First-principles data

Sn2SiN4 (No. 11) by LDA -> harmonic average of the effective mass of holes over crystal directions 1.330 m_e
SrGeF6 (Fm-3m) by TM (remark: doubtful) -> harmonic average of the effective mass of holes over crystal directions 6.312 m_e
Mg2Cd3Se2Te3 (No. 160) by r²SCAN -> harmonic average of the effective mass of holes over crystal directions 0.370 m_e
Tl2AsPF8 (C2) by LDA (remark: doubtful) -> harmonic average of the effective mass of holes over crystal directions 5.028 m_e
MgAgCl3 (R-3) by LDA (remark: doubtful) -> harmonic average of the effective mass of holes over crystal directions 1.716 m_e
InGaYP3 (P63mc) by PBEsol -> harmonic average of the effective mass of holes over crystal directions 0.300 m_e
ScCdCuS3 (No. 8) by LDA (remark: doubtful) -> harmonic average of the effective mass of holes over crystal directions 1.275 m_e
Cs2PbCl5Br (I4mm) by LDA (remark: doubtful) -> harmonic average of the effective mass of holes over crystal directions 1.333 m_e
AgYS2 (No. 5) by r²SCAN -> harmonic average of the effective mass of holes over crystal directions 0.636 m_e
NbAlO4 (No. 13) by mBJ (remark: doubtful) -> harmonic average of the effective mass of holes over crystal directions 1.803 m_e
BiScSb2Te6 (No. 160) by SCAN+rVV10 -> harmonic average of the effective mass of holes over crystal directions 0.189 m_e
Ga2MnSO3 (No. 1) by PBEsol (remark: not the ground state; doubtful) -> harmonic average of the effective mass of holes over crystal directions 2.207 m_e